Computed values

At the ωB97M-V//r²SCAN+rVV10 level, HNEtMe adsorbed on hydroxylated monoclinic ZrO2(-111), with 4.5 bridging OH per nm² (coverage 0.75 per nm², intact) (remark: not checked against measurements) shows an adsorption energy (negative if bound) of -1.44 eV.